Simulation summary

WMo2S2Se4 [Cm] (-3.6% biaxial strain in the (001) plane) was studied in PET-OMAD-S+D3(BJ) (machine-learned potential), where its atomic volume equals 17.1 Å^3/atom.
CaAgPb$_2$ [P4/nmm, tetragonal] was studied in DFT (LDA), where its formation energy from the elements equals -0.34 eV/atom.
CaGa$_4$O$_7$ [C2/c, monoclinic] (uniaxial strain ∥ [100]: +1.6%) was studied in DFT-PBEsol (remark: doubtful), where its hole conductivity effective mass (directional harmonic mean) equals 1.657 m_e.
MgMnMo$_2$O$_8$ [P2, monoclinic] (+1% (010) biaxial strain) was studied in hybrid DFT (HSE06), where its net spin moment equals 0.42 μB/atom.
Within PET-OMat-S (machine-learned potential), Pd$_3$In [Fm-3m, cubic] is found to have an atomic volume of 16.5 Å^3/atom.
Within DFT (r2SCAN), Nb$_4$W$_2$CoAg [R-3m, rhombohedral] (using the Nb$_4$W$_2$CoCu cell parameters) is found to have a net spin moment of 0.17 μB/atom.
Within DFT (r2SCAN), LuNi$_7$O$_{12}$ [Im-3, cubic] is found to have a net spin moment of 0.34 μB/atom.
BaRhIrSn$_2$ [I-4m2, tetragonal] was studied in WC, where its calculated E$_g$ equals 0.00 eV.